Formula; Symmetry; Case; Theory; Remark; Result
Ca2Nb3O8; C2/m; neutral vacant O site (next to 2 Nb), 26-atom cell; r²SCAN; -; largest atomic shift in the host crystal 0.346 Å
Zr2TiNbN4 (11-20); P-6m2; 4.6 Å film; HSE06; -; electronic density of states near the Fermi level (within about 0.2 eV) 0.556 states/eV per atom
Cu5In; Cmmm; -; r²SCAN; -; V/N 13 Å³/atom
ordered CuCd1.5Hg0.5GaSe4; C2; -; HSE06; doubtful: it includes the strain energy of another functional's geometry; energy relative to the composition-weighted average of CuHg2GaSe4 and CuCd2GaSe4 in their I-42m forms -0.004 meV/atom
Y2Ge2O7 (yttrium pyrogermanate); P4_32_12; -; LAK; doubtful: it includes the strain energy of another functional's geometry; enthalpy of formation -2.9 eV per atom
Rh2Cu2Zn3; R-3m; Ru on the Rh site, 12.5% Ru; HSE03; -; electronic density of states near the Fermi level (within about 0.4 eV) 0.403 states/eV per atom
PbGaBO4; Pnma; Si substituting for Ga, 1 in 4; mBEEF; -; "theoretical largest eigenvalue gap in the neighborhood of the Fermi level 2.705 eV; theoretical E_LUMO − E_HOMO 0.000 eV"
ScPtNiSn (1 1 0); F-43m; 6.8 Å film; r2SCAN+rVV10; -; surface energy per unit area 1.4 J m-2
HfZr2SiC4 (11-20); P3m1; 3.4 Å film; HSE06; -; theoretical minimum direct energy gap 1.692 eV
ordered Ga0.6Al0.4P0.6Sb0.4; R3m; -; GGA-PBEsol; -; V/N 23 Å³/atom
ordered ZnIn2Se3.5S0.5; Pm; -; MACE-MPA-0+D3(BJ) (machine-learned potential); -; "maximum zone-centre phonon frequency ω_max of the modelled cell 265.1 cm^-1; energy relative to the composition-weighted average of ZnIn2S4 and ZnIn2Se4 in their R3m forms 2.412 meV/atom"
Pd3AgZn; C2/m; neutral vacant Ag site, 30-atom cell, from the pure elements; r²SCAN; -; formation energy E_f 1.4 eV